Boltzmann equation in PET-MAD, on a structure that the potential relaxed and DFT didn't run on zinc-blende aluminium nitride, temperature: 300, grain: 20 finished: average lattice thermal conductivity at 300 K for a grain size of 20 nm (BTE, machine-learning potential) = 39.70 W/(m·K)
DFT (r2SCAN) run on hexagonal BaB3C12N3H [P-6] finished: G-modulus = 96 GPa, Young modulus = 231 GPa
Boltzmann equation in r²SCAN+rVV10 run on tetragonal Tl2Pb2ZrTe5 [P4_1], temperature: 300 finished: mean phonon thermal conductivity κ_ph at 300 K calculated using r2SCAN with van der Waals corrections = 0.68 W/(m·K), 300 K lattice thermal conductivity (LTC) in the lowest-κ direction from r2SCAN Boltzmann transport calculations = 0.64 W/(m·K), anisotropy factor κ_lat(max)/κ_lat(min) at T = 300 K from the BTE with the r2SCAN meta-GGA = 1.16, average phonon linewidth-to-frequency ratio at 300 K from the Boltzmann transport equation with r2SCAN = 4.68 %, coherence fraction κ_C/(κ_P + κ_C) at 300 K from r2SCAN BTE calculations = 31.05 %
PBEsol, with HSE06's band energies run on TiO2 [Pmmn], carriers: both finished: ambipolar charge-carrier mobility (μ_amb) = 20 cm² V⁻¹ s⁻¹
Boltzmann equation in r²SCAN+U run on orthorhombic Y2Cu2O5 [Pnma] (remark: without scattering by spins) finished: ratio of maximum to minimum directional lattice thermal conductivity at 300 K from the Boltzmann transport equation with r2SCAN+U = 1.03, r2SCAN+U BTE phonon thermal conductivity κ_ph in the direction of poorest heat conduction at 300 K = 6.42 W/(m·K), mean phonon thermal conductivity κ_ph at 300 K calculated using r2SCAN with a Hubbard U correction = 6.52 W/(m·K)
DFT (r2SCAN) run on monoclinic AgCuO2(1 1 1) surface [P2_1/c] finished: work function φ = 5.4 eV
DFT (r2SCAN) run on marcasite-type iron diselenide(1 1 0) surface, no spin (remark: may be polar) finished: surface energy γ = 1.2 J/m2
DFT (r2SCAN) run on orthorhombic CuAl5 [Cmcm] finished: mean interband contribution to Im ε between 800 and 2500 nm = 110.3, mean absorption cross section per unit volume of a small sphere in water at wavelengths from 700 to 1350 nm = 1.0 μm² per μm³, mean absorption cross section per unit volume of a small sphere in water at wavelengths from 400 to 700 nm = 3.6 μm² per μm³
DFT (r2SCAN) run on Cs6TlGaSb4 [P-1] finished: bulk elastic modulus = 11 GPa
Boltzmann equation in PET-MAD, on a structure that the potential relaxed and DFT didn't run on tetragonal Cu4CdZnO8 [I-4], temperature: 300 finished: mean phonon thermal conductivity κ_ph at 300 K from the Peierls-Boltzmann equation with a learned interatomic potential = 2.80 W/(m·K), lattice thermal conductivity along the most conductive direction at 300 K from the Boltzmann transport equation with a machine-learned potential = 3.08 W/(m·K), Boltzmann-transport lattice thermal conductivity κ_l along the poorest-conducting direction at 300 K from a machine-learned force field = 2.66 W/(m·K), κ_ph anisotropy ratio (max/min, 300 K, MLFF + BTE) = 1.16, isotopically pure mean κ_L at 300 K (MLIP, BTE) = 2.82 W/(m·K), average fractional linewidth Γ/ω at T = 300 K from the phonon BTE with an ML potential = 3.14 %
r²SCAN+rVV10, from the optical spectrum run on monoclinic SbAs2Se6 [C2/c] finished: ω_p,intra = 2.35 eV
DFT (r2SCAN) run on tetragonal Ta9Ir8AuIn2Sn7 [I-4m2] finished: G-modulus = 80 GPa, Young modulus = 210 GPa
DFT (r2SCAN) run on tetragonal Sm3Cu2O6 [I4/mmm] finished: minimum plasma frequency over polarization directions = 0.01 eV, principal plasma energy ratio ħω_p,mid/ħω_p,max = 1, solar absorptivity of a planar surface = 69 %, visible light transmittance of a film 10 nm thick = 91 %, −Re(ε)/Im(ε) at a wavelength of 633 nm = 0.00, reflectivity R(λ = 633 nm) = 9 %
Boltzmann equation in r²SCAN run on rhombohedral TmHO [R-3m] finished: coherence fraction κ_C/(κ_P + κ_C) at 300 K from r2SCAN BTE calculations = 1.02 %, anisotropy factor κ_lat(max)/κ_lat(min) at T = 300 K from the BTE with the r2SCAN meta-GGA = 1.54, smallest principal value of the lattice thermal conductivity tensor at 300 K calculated with the r²SCAN functional = 13.6 W/(m·K), average phonon linewidth-to-frequency ratio at 300 K from the Boltzmann transport equation with r2SCAN = 1.69 %, average κ_L at 300 K (BTE, r2SCAN) = 18.45 W/(m·K)
HSE06+D3 run on hexagonal titanium(IV) oxychloride (TiOCl2) [P6_3/mmc] finished: atomic volume = 18 Å3/atom
r²SCAN+U run on SmBiAl2Mo2O12 [P-3] finished: bulk elastic modulus = 158 GPa
r²SCAN+rVV10 run on cubic MgZn7Te8 [F-43m] finished: G-modulus = 23 GPa, Young modulus = 59 GPa
r²SCAN+rVV10 run on SiB6As [P-1] finished: bulk elastic modulus = 160 GPa
rev-vdW-DF2 run on hexagonal Li4(O2)F2 [P6_3/mmc] finished: atomic volume = 8 Å3/atom
DFT (r2SCAN) run on LaBiO2S [Cmcm], (110) surface finished: surface energy γ = 0.8 J/m2
DFT (r2SCAN) run on monoclinic tantalum oxide nitride (TaON) [P2_1/c] finished: crystal density = 8.98 g cm⁻³, decomposition energy ΔE_d (compound minus competing phases) = 64 meV per atom, cohesive energy = 7.31 eV per atom
hybrid DFT (HSE06) run on rhombohedral Li6LaAs3 [R-3m] finished: atomic volume = 17 Å3/atom
a learned potential, in random cells that it relaxed and DFT didn't run on rhombohedral Ca5In6Al9 [R-3m], pair: Al In finished: ordering energy from a machine-learning potential, with cells relaxed by the potential rather than by DFT = -9 meV per atom
DFT (r2SCAN) run on Ca4DyO5 [I4/m] finished: crystal density = 4.89 g cm⁻³, Fermi-level density of states = 0.181 per eV per atom